With DFT-r2SCAN, we obtain for a Ga atom (bonded to 5 O; 2.66 Å from the defect) at an O vacancy holding one H (charge -1; as H on metal; the missing O was bonded to 1 In, 2 Ga and 1 Zn; nearest metals Ga at 1.3 Å, In at 1.7 Å, Zn at 2.7 Å, Ga at 3.1 Å and Zn at 3.3 Å) in amorphous In-Ga-Zn oxide (In:Ga:Zn = 2:1:3) (remark: such values missed their lab check; a learned potential made the glass; metals trap two of the electrons, and in HSE06 such forms are almost never as stable as charge +1) a ⁷¹Ga quadrupolar coupling constant C_Q of 25.2 MHz and an EFG asymmetry parameter η of 0.29.
With DFT-r2SCAN, we obtain for an O vacancy with added N near the interface of amorphous HfO2 on amorphous In2O3 (1.0 Å into the amorphous HfO2 from interface 1) (remark: one site in one model; a lower structure may be missing; includes a wider rearrangement of the stack; not checked against measurements) a ΔE_pass relative to N2 molecules, E_F at mid-gap of a-In2O3 (negative = exothermic) of 1.26 eV and a reaction energy for passivating the defect with NH3 and liberating 3/2 H2, Fermi level at the middle of the amorphous In2O3 band gap (exothermic negative) of 2.25 eV.
Calculations on the gas-phase dissociative electron attachment e⁻ + AsO(OH) → As(OH) + O⁻ with B2GP-PLYP-D3(BJ)//ωB97X-D3(BJ) (remark: not checked against measurements) yield a thermochemical threshold at 0 K of 4.23 eV.
With transition-state theory with Eckart tunneling on PW6B95-D3(BJ)//ωB97X-D3(BJ), we obtain for the reaction Ti(N(CH3)2)4(g) + SiH4(g) → Ti(N(CH3)2)3(SiH3)(g) + HN(CH3)2(g) (remark: not checked against measurements) a log10 of the high-pressure-limit rate constant (cm³ molecule⁻¹ s⁻¹) at 100 °C of -30.1, a log10 of the high-pressure-limit rate constant (cm³ molecule⁻¹ s⁻¹) at 200 °C of -26.5, a log10 of the high-pressure-limit rate constant (cm³ molecule⁻¹ s⁻¹) at 300 °C of -24.1 and a log10 of the high-pressure-limit rate constant (cm³ molecule⁻¹ s⁻¹) at 400 °C of -22.4.
Calculations on gaseous Hf(N(SiH3)2)Cp2Cl with ωB97X-D3(BJ) yield a μ_tot of 4.09 D.
With r2SCAN+rVV10 with spin–orbit coupling, we obtain for Sb substituting for Se in free-standing monolayer 1T-PtSe2 (remark: such values missed their lab check) a donor level (1+/0) above E_v of -0.13 eV, a donor level (1+/0) below E_c of 1.52 eV, a (+1/0) transition level referenced to vacuum of -5.88 eV, an acceptor level (0/1-) above E_v of 0.67 eV, an acceptor level (0/1-) below E_c of 0.73 eV and a (0/-1) transition level referenced to vacuum of -5.08 eV.
With r2SCAN+rVV10, we obtain for the reaction La(Me2amd)2* + F* → La vacancy + LaF(Me2amd)2(g) (Me2amd = N,N'-dimethylacetamidinate) at a top La atom (originally bonded to 9 F) on LaF3 surface with (0001) orientation (1.33 nm² supercell) (remark: not checked against measurements; a state may be metastable) a desorption energy of the etching product of 5.58 eV.
With DFT-r2SCAN, we obtain for a vacancy of O next to a vacancy of O in wurtzite BeO in P63mc (charge 0) (remark: such values missed their lab check) an average change in oxygen 1s binding energy from its perfect-crystal value for 2 atoms 2.3 Å from the defect center (initial-state approximation) of 0.08 eV, an initial-state O 1s BE shift vs. pristine bulk (one atom, 3.3 Å from defect center) of -0.05 eV, an initial-state O 1s BE shift vs. pristine bulk (one atom, 3.4 Å from defect center) of 0.08 eV, an initial-state O 1s BE shift vs. pristine bulk (one atom, 3.5 Å from defect center) of 0.02 eV and an average change in oxygen 1s binding energy from its perfect-crystal value for 4 atoms 3.9 Å from the defect center (initial-state approximation) of 0.06 eV.
With r2SCAN-D4//PBE0-D3(BJ), we obtain for the gas-phase reaction AlCl3(NH3) → AlCl3 + NH3 (remark: this method missed its lab check) a DH_298 (bond dissociation enthalpy) of 157.4 kJ mol⁻¹.
With optB88-vdW//r2SCAN+rVV10, we obtain for the reaction O-H* + Hf(OtBu)4 → O-Hf(OtBu)3* + tBuOH (Hf(OtBu)4 = tetrakis(tert-butoxo)hafnium) at a full inhibitor layer of butanethiol (bound by BuSH + OH* → C4H9S* + H2O; 3.3 per nm²) on amorphous HfO2 with 6.7 OH per nm² (1.19 nm² cell) (remark: not checked against measurements; a surface atom is drawn up, over an unknown barrier; an unconfirmed saddle; crowded by its periodic images; one patch of a glass that a learned potential made) a transition-state energy relative to the adsorbed state of 1.65 eV.
Calculations on Al-site Si (Si_{Al}) in wurtzite AlN (charge +1, C3v symmetry, atom: the defect's Si, with 4 N as neighbours) with DFT-r2SCAN yield an on-site IFC along the stiffest principal axis (rest of the lattice fixed) of 31.6 eV/Å², a second-largest eigenvalue of the single-atom Hessian (all other atoms frozen) of 31.6 eV/Å² and a self-force constant along the softest principal axis with the rest of the lattice frozen of 29.8 eV/Å².
With ωB97M-V//r2SCAN+rVV10, we obtain for tricarbonyl(trimethylenemethane)ruthenium adsorbed on a full inhibitor layer of acetic acid (bound by AcOH + OH* → C2H3O2* + H2O; 4.1 per nm²), less one molecule per cell, on amorphous TiO2 film surface with an areal OH density of 4.1/nm² (surface cell area 1.46 nm²) (remark: not checked against measurements; one patch of a glass that a learned potential made) an adsorption energy for molecular (undissociated) adsorption, negative if favorable of -0.83 eV.
Calculations on gaseous NH2OH (name: hydroxylamine) with binary-encounter-Bethe (BEB) theory on Hartree-Fock orbitals with an ωB97M-V threshold (remark: not checked against measurements) yield a total electron-impact ionization cross section at 100 eV of 4.45 Å², a total electron-impact ionization cross section at 200 eV of 3.77 Å², a total electron-impact ionization cross section at 500 eV of 2.33 Å² and a total electron-impact ionization cross section at 1000 eV of 1.44 Å².
Calculations on F-covered Mo(110) at a coverage of 3.6 F atoms/nm², starting from the clean surface (0.84 nm² supercell) with r2SCAN+rVV10 (remark: from a provisional projection) yield a back-bond strength as mean ICOHP before modification, Mo–Mo bonds that stay intact at surface Mo bonding to 1 added F of -2.27 eV and a bond-averaged ICOHP for intact back bonds from surface Mo with 1 added F to neighboring Mo, after modification of -2.18 eV.
Calculations on a single Rh adatom at an Ru-substituted B-type step of Rh(111), with every second edge atom replaced by Ru with RPBE (remark: the same calculation in r2SCAN+rVV10 missed its lab check on metal adatoms; the added element's arrangement is assumed) yield an adsorption energy of the adatom attached to the step from the lower terrace, free-atom reference (negative = bound) of -4.606 eV.
With transition-state theory on HSE06-D3(BJ)//r2SCAN+rVV10, we obtain for the reaction [C6H5N]H* + MoCl5 → [C6H5N]MoCl4* + HCl at a full inhibitor layer of aniline (bound by aniline → C6H6N* + H*; 1.4 per nm²) on dried a-SiO2 with strained, exposed Si sites and 1.4 free OH/nm² (lateral cell area 1.45 nm², under 10 Pa of gas) (remark: not checked against measurements; one patch of a glass that a learned potential made; the slab has a lower form; with estimated vibrations) an Arrhenius activation energy for desorption of the gaseous product at 400 °C of 0.43 eV and a log10 k in s⁻¹ for the product desorption step at 400 °C of 11.9.
With DFT-r2SCAN, we obtain for the Mg-vacancy pair (Mg_{Si}–Vac_{N}) in β-Si3N4 (on N bonded to 3 Si at 1.73 Å on average, magnetization 1 μB per cell at charge 0 and 0 μB per cell at charge -1) (remark: one charge is never the lowest (negative U); such energies were too low in their lab check) a vertical optical emission energy, conduction band to defect, charge 0 before capture of 3.07 eV and an E_abs for hole photoemission to the valence band from q = 0 (vertical) of 1.92 eV.
Calculations on monoclinic (P21/c) ZrO2 with Bi on 12.5% of the cation sites and compensating vacancies on 3.12% of the O sites (stress-free, one quasi-random Zr28Bi4O62 cell) with DFT-r2SCAN yield an average clamped static dielectric constant of 22.5, a smallest principal static relative permittivity, strain-clamped of 18.7, a middle principal static relative permittivity at fixed strain of 22.9 and a largest principal static dielectric constant at fixed strain of 25.8.
With r2SCAN+rVV10, we obtain for a surface Ru atom (bonded to H, 6 Al and 4 Ru; level with the adsorbate-free surface's top heavy atom) beside reacted SiH2I2 (split into SiH (on Ru), H (on Ru), I (on Ru) and I (on Al and Ru)) on pristine RuAl (110) facet (adsorbate coverage of 1.00 per nm²) (remark: other products may be lower) a length of the Ru–H bond of 1.85 angstrom, a minimum Ru–Al bond length of 2.55 angstrom, a maximum Ru–Al bond length of 2.61 angstrom, a Ru-Ru bond length (min) of 2.93 angstrom and a max. Ru-Ru bond distance of 3.01 angstrom.
Calculations on the reaction PH3(g) → PH2* + H* (dissociative adsorption) at two neighbouring atoms of a step's edge (bare Si and bare Si) on otherwise H-terminated 4H-SiC(000-1) with bilayer steps (2.62 nm² supercell) with r2SCAN+rVV10 yield a zero-point correction to E_a from the adsorbed state of -0.05 eV.
Calculations on a substitutional Cr atom (Cr_{Ge}) in diamond-cubic Ge in Fd-3m, cubic (M_tot = 2 μ_B at q = 0, M_tot = 3 μ_B at q = -1) with DD-r2SCAN (remark: may be a broken-symmetry spin state) yield an acceptor level (0/1-) above E_v of 0.39 eV and an acceptor level (0/1-) below E_c of 0.32 eV. In the lab, Ge (Fd-3m) shows a defect level above the valence band of 0.12 eV (for Cr, 300 K, acceptor).
Calculations on Al segregated to the coincidence interface between Mo(001) and TiN(001) (Mo-site substitutional solute 1.8 Å off the interface plane, 1 solute per 0.79 nm², 8:9 surface-cell ratio, 45° in-plane rotation, TiN under -0.7% and -0.7% strain) with DFT-r2SCAN (remark: not checked against measurements; an idealized interface, with no sites tried inside the TiN) yield an E_seg vs. substitutional solute in bulk Mo (E_seg < 0: segregation favored) of -1.02 eV.
With ωB97M-V//r2SCAN+rVV10, we obtain for the reaction O-AlMe2* → O-Al(CH2)* + CH4 (hydrogen transfer between ligands; following O-H* + AlMe3 → O-AlMe2* + CH4; the grafted Al is bonded to one O and one OH of the surface) on hydroxylated α-Al2O3(0001) with 15.3 bridging OH/nm² (1.37 nm² supercell) (remark: not checked against measurements; a lower path may exist) an activation energy E_a of 3.10 eV and a backward barrier from the adsorbed products of 1.21 eV.
Calculations on EtCOOH adsorbed on amorphous Si2N2O with 1.7 NH2, 3.4 OH and 3.4 NH per nm² (adsorbed without dissociation, 0.85/nm²) with r2SCAN+rVV10 (remark: not checked against measurements; one small patch, and a learned potential made the glass; the surface is metastable, as it has a lower form) yield an adsorption energy (negative if bound) of -0.99 eV.